{"formula": "cadmium metaarsenate(11-20) surface", "sg": "P-31m", "case": "4.9 Å film", "xc": "PBEsol", "E_vac − E_CBM [eV]": 5.40}
{"formula": "Ga2NP", "sg": "R3m", "case": "neutral nitrogen on the phosphorus site (NP), 28-atom cell", "xc": "PBEsol", "mean outward relaxation of the nearest neighbours around the defect [Å]": -0.268, "max. displacement of host atoms [Å]": 0.278}
{"formula": "Ti2TaAl3(110) surface", "sg": "Pmmm", "case": "6.9 Å film", "xc": "PBEsol", "average nearest-neighbor distance ⟨d_NN⟩ [Å]": 2.732, "slab thickness d between the centres of the outermost atoms [Å]": 4.881, "shortest interatomic distance [Å]": 2.678}
{"formula": "Sr5Sb3O12", "sg": "P-1", "xc": "PBE", "volume [Å³ per atom]": 14.8}
{"formula": "Bi2InSbS2Te4", "sg": "Pm", "case": "freestanding sheet, 2 layers", "xc": "PBE+D3(BJ)", "remark": "doubtful", "E_vac − E_CBM [eV]": 4.38}
{"formula": "TiIrO4", "sg": "Cmmm", "xc": "LDA", "average DOS within approximately ±0.2 eV of the Fermi level [states/eV per atom]": 0.355, "Voigt–Reuss–Hill shear modulus [GPa]": 100.9, "Young's modulus (Voigt–Reuss–Hill average) [GPa]": 270.4}
{"formula": "RuNiAl6(11-20) surface", "sg": "P-6m2", "case": "6.3 Å film", "xc": "r2SCAN", "work function φ [eV]": 4.53}
{"formula": "bcc indium", "xc": "PBEsol", "average DOS within approximately ±0.2 eV of the Fermi level [states/eV per atom]": 0.452, "mean carrier speed at the Fermi energy [10⁵ m/s]": 15.26}
{"formula": "IrNiGeSi(110) surface", "sg": "Pmm2", "case": "4.5 Å film", "xc": "r2SCAN", "surface energy σ [J m-2]": 1.09}
{"formula": "HfZrO3Te", "sg": "Pmm2", "case": "sheet, 2 layers", "xc": "PBE+D3(BJ)", "average nearest-neighbor distance ⟨d_NN⟩ [Å]": 2.176, "vertical height h between the lowest and highest atoms [Å]": 13.96, "average interlayer distance d [Å]": 8.225}
{"formula": "SnGe3O8", "sg": "P2/m", "xc": "PBE", "formation energy from the elements [eV atom⁻¹]": -1.55}
{"formula": "Mn9AgIr2N3", "sg": "P-3m1", "xc": "PBE+rVV10L", "remark": "doubtful: it includes the strain energy of another functional's geometry", "energy of mixing ΔE_mix (reference states: Mn3IrN and Mn3AgN, both in space group Pm-3m) [meV atom⁻¹]": -1.274}
{"formula": "YScInN3", "sg": "Imm2", "xc": "PBE", "softest optical mode frequency at q = 0 (negative if unstable) [1/cm]": 113.1, "mean high-frequency relative permittivity": 9.580, "static refractive index n(0) averaged over directions": 3.095}
{"formula": "Co2Ir7Ag2Cu", "sg": "Pm", "xc": "PBEsol", "volume [Å³ per atom]": 13.7}
{"formula": "V2O5", "sg": "Pnma", "case": "neutral O vacancy (site 1 of 4), 28-atom cell, O-rich", "xc": "r2SCAN", "remark": "doubtful: it includes the strain energy of another functional's geometry", "formation enthalpy [eV]": 2.05}
{"formula": "1T-PtSe2", "sg": "P-3m1", "case": "sheet, 1 layer", "xc": "PBEsol", "ionization energy [eV]": 5.61}
{"formula": "Zr2CS MAX phase", "sg": "P63/mmc", "case": "N substituting for S, 1 in 8", "xc": "LDA", "remark": "doubtful: it includes the strain energy of another functional's geometry", "energy of substitution [eV]": 1.44}
{"formula": "PbHfS3(010) surface", "sg": "Pnma", "case": "5.7 Å film", "xc": "PBE", "average nearest-neighbor distance ⟨d_NN⟩ [Å]": 2.473, "slab thickness d between the centres of the outermost atoms [Å]": 6.370, "shortest interatomic distance [Å]": 2.350}
{"formula": "Al4TeSeS2", "sg": "P3m1", "case": "neutral aluminum-site vacancy (VAl) (site 4 of 4), 32-atom cell", "xc": "PBE+D3(BJ)", "remark": "doubtful", "total spin magnetic moment of the cell [μB]": 0.334, "highest spin magnetic moment among all atomic sites [μB]": 0.067}
{"formula": "CdSiN2", "sg": "R3m", "xc": "MACE-MPA-0 (machine-learned potential)", "formation energy from the elements [eV atom⁻¹]": -0.17}
{"formula": "CuPt-ordered InAlP2(11-20) surface", "sg": "R3m", "case": "10.1 Å film", "xc": "HSE06@PBE", "E_vac − E_CBM [eV]": 4.08}
{"formula": "Ga4Al4P3As5", "sg": "Pm", "case": "Si substituting for Ga (site 4 of 4), 1 in 8", "xc": "PBEsol", "calculated largest eigenvalue gap in the neighborhood of the Fermi level [eV]": 0.600, "calculated electronic gap between occupied and empty levels [eV]": 0.000}
{"formula": "TaSnSi8C10", "sg": "Pm", "xc": "rev-vdW-DF2", "average DOS within approximately ±0.4 eV of the Fermi level [states/eV per atom]": 0.146}
{"formula": "Ca4PBiO", "sg": "I4mm", "case": "neutral O vacancy, 35-atom cell, from the pure elements", "xc": "r²SCAN+D4", "remark": "doubtful: it includes the strain energy of another functional's geometry", "formation enthalpy [eV]": 6.96}
{"formula": "PdPb2", "sg": "I4/mcm", "case": "(101) surface, 9.1 Å film", "xc": "PBE", "average nearest-neighbor distance ⟨d_NN⟩ [Å]": 2.881, "slab thickness d between the centres of the outermost atoms [Å]": 7.366, "shortest interatomic distance [Å]": 2.788}
{"formula": "Sb2SSeTe", "sg": "Pm", "case": "freestanding sheet, 2 layers", "xc": "PBE+D3(BJ)", "remark": "doubtful", "ionization energy [eV]": 4.77}
{"formula": "TiMoP2", "sg": "Imm2", "xc": "PBEsol", "average DOS within approximately ±0.4 eV of the Fermi level [states/eV per atom]": 0.293}
{"formula": "InGa3Se2S2", "sg": "P3m1", "xc": "PBE+D3(BJ)", "unit-cell parameter a [Å]": 3.747, "c-axis lattice parameter [Å]": 15.90}
{"formula": "ScInN2", "sg": "P4/mmm", "xc": "LDA", "calculated direct band gap [eV]": 0.870}
{"formula": "RuCoCu2", "sg": "P3m1", "xc": "PET-OMat-S (machine-learned potential)", "bulk modulus [GPa]": 169}
{"formula": "Zr2CSe", "sg": "R-3m", "case": "(11-20) surface, 3.5 Å film", "xc": "PBEsol", "surface energy σ [J m-2]": 1.69}
{"formula": "SnPtSe4", "sg": "P2/m", "xc": "PBE+D3(BJ)", "remark": "doubtful", "average DOS within approximately ±0.2 eV of the Fermi level [states/eV per atom]": 0.090}